Computed values

compound  space group  case  theory  remark  result  measured
rhombohedral PdMnF6  R-3, no. 148  -  HSE06 hybrid DFT  -  ω_max(Γ) in HSE06 without LO-TO splitting 633 cm⁻¹; IR intensity of the strongest mode (HSE06) 1824 km/mol per formula unit; volume-normalized sum of all IR mode intensities calculated with HSE06 32.48 km/mol per Å³; fraction of the total IR intensity in the strongest line (HSE06) 54 %; wavenumber of the most intense infrared band calculated with HSE06 570 cm⁻¹  -
triclinic Sn3In4O12  P-1, no. 2  -  HSE06 hybrid DFT  -  calculated E_gap 2.83 eV  Sn3In4O12 (R-3): optical gap = 3.5 eV (rough estimate from transmission spectrum, degenerate n-type sputtered film, optical transmission)
columbite-type V2NiO6  Pbcn, no. 60  -  r2SCAN+U with independent particles and r2SCAN+U's gap, at long wavelengths  -  long-wavelength birefringence in the independent-particle approximation 0.260; static refractive index in the independent-particle approximation 2.84  -
tetragonal SnZn2S4  I-42m, no. 121  -  TASK  -  excess of the minimum direct energy gap over Eg (DFT, TASK functional) 0.00 eV  -
cubic PtNi4Zr  F-43m, no. 216  -  r2SCAN meta-GGA  -  maximum on-site magnetic moment 0.38 μB; μ_0M_s 0.20 T; magnitude of the spin polarization at the Fermi level 48 %; energy gain of the FM state over the most stable alternative spin configuration 11 meV per magnetic atom  -
monoclinic Y3Se4  C2/m, no. 12  -  r2SCAN+rVV10  -  magnetization M 0.00 μB per atom  -
orthorhombic ZnEr2Ge3  Fmmm, no. 69  -  r2SCAN meta-GGA  4f moments left out  magnetization M 0.00 μB per atom  -
SrCu2GeS4  P3221  -  r2SCAN meta-GGA  -  a-axis lattice thermal conductivity at 300 K (r2SCAN, phonon BTE) 1.77 W/(m K); component of the lattice thermal conductivity tensor along b at 300 K (DFT-r2SCAN, BTE) 1.77 W/(m K); c-axis lattice thermal conductivity at 300 K from the Boltzmann transport equation with r2SCAN 1.66 W/(m K); cutoff MFP giving half of the total lattice thermal conductivity at 300 K by the BTE with the r2SCAN meta-GGA 50.7 nm; direction-averaged phonon thermal conductivity of the isotopically pure crystal at 300 K from the Boltzmann transport equation with r2SCAN 1.74 W/(m K); relative weight of four-phonon processes in the scattering of heat-conducting phonons at 300 K (r2SCAN Boltzmann transport) 8.0 %  -
SrGa2S4  Cccm  -  AMSET (on r2SCAN's bands)  -  μn (photodiode) 39.9 cm²/(V s); hole drift mobility in the photodiode 11.3 cm²/(V s)  -
tetragonal Al2CTe  I-42d, no. 122  -  r2SCAN meta-GGA  -  a-axis lattice thermal conductivity at 300 K (r2SCAN, phonon BTE) 19.52 W/(m K); component of the lattice thermal conductivity tensor along b at 300 K (DFT-r2SCAN, BTE) 19.52 W/(m K); c-axis lattice thermal conductivity at 300 K from the Boltzmann transport equation with r2SCAN 22.65 W/(m K); cutoff MFP giving half of the total lattice thermal conductivity at 300 K by the BTE with the r2SCAN meta-GGA 188.0 nm; direction-averaged phonon thermal conductivity of the isotopically pure crystal at 300 K from the Boltzmann transport equation with r2SCAN 21.84 W/(m K); relative weight of four-phonon processes in the scattering of heat-conducting phonons at 300 K (r2SCAN Boltzmann transport) 3.4 %  -
ZrSnSe4  P-3m1  temperature: 300  r2SCAN+rVV10  -  highest principal lattice thermal conductivity (LTC) at 300 K from an r2SCAN phonon BTE calculation 9.95 W/(m K); direction-averaged phonon thermal conductivity of the isotopically pure crystal at 300 K from the Boltzmann transport equation with r2SCAN 7.20 W/(m K); relative weight of four-phonon processes in the scattering of heat-conducting phonons at 300 K (r2SCAN Boltzmann transport) 5.7 %; cutoff MFP giving half of the total lattice thermal conductivity at 300 K by the BTE with the r2SCAN meta-GGA 40.6 nm; a-axis lattice thermal conductivity at 300 K (r2SCAN, phonon BTE) 9.95 W/(m K); component of the lattice thermal conductivity tensor along b at 300 K (DFT-r2SCAN, BTE) 9.95 W/(m K)  -
monoclinic RbSeO2F  P2_1/m, no. 11  -  r2SCAN+rVV10  -  magnetization M 0.00 μB per atom  -
AgIn5Se4S4  P-42m  -  r2SCAN meta-GGA  -  r2SCAN-calculated ε_inf 6.56  -
orthorhombic Be2CdSe3  Fdd2, no. 43  -  r2SCAN+rVV10  -  highest principal lattice thermal conductivity (LTC) at 300 K from an r2SCAN phonon BTE calculation 6.89 W/(m K)  -
cubic Zn3Hf3N  Fd-3m, no. 227  -  r2SCAN meta-GGA  -  B0 150 GPa  -
tetragonal BeZnSe2  I-42d, no. 122  -  r2SCAN+rVV10  -  modulus of rigidity 41 GPa; elastic modulus (E) 105 GPa  -
orthorhombic GdCsSiS4  P2_12_12_1, no. 19  -  r2SCAN meta-GGA  -  maximum IR mode intensity 403 km/mol per formula unit; total integrated infrared absorption intensity per unit volume 11.31 km/mol per Å³; ratio of strongest-line to total infrared intensity (I_max/I_tot) 18 %; ω_max(Γ) without LO-TO splitting 564 cm⁻¹  -
hexagonal Li8SiO6  P6_3cm, no. 185  -  HSE06 hybrid DFT  -  calculated E_gap 6.49 eV  -
Ba2CuO3  Immm  gap: G0W0, wavelength: 248, period: 100, width: 30, height: 150  r2SCAN+rVV10 with the gap of VASP's G0W0 from r2SCAN, with independent particles  -  Re(ñ) of the film at 248 nm 2.26; extinction coefficient k of the film at 248 nm 0.70  -
Ba6PtCu  Amm2  (100) surface  r2SCAN meta-GGA  -  γ_surf 0.31 J m-2  -
rhombohedral Sc6SbO12  R-3, no. 148  -  r2SCAN meta-GGA  -  volume per atom 11.4 Å³/atom  -
RbIr4Sb12  Im-3  -  r2SCAN meta-GGA  -  transport spin polarization (negative if minority spins dominate) 0.00 %; smallest principal plasma frequency 1.89 eV; highest Drude plasma frequency along any direction 1.89 eV; resistivity–MFP product 39.9 10⁻¹⁶ Ω m²; (ρλ)_min (best transport axis) 39.9 10⁻¹⁶ Ω m²; highest ρλ among the transport axes 39.9 10⁻¹⁶ Ω m²  -
Ag2BeSnSe4  I-4  -  AMSET (on HSE06's bands)  -  μn (photodiode) 420.9 cm²/(V s); hole drift mobility in the photodiode 42.0 cm²/(V s)  -
trigonal Ti2CaN3  P-3m1, no. 164  -  r2SCAN meta-GGA  -  volume per atom 10.8 Å³/atom  -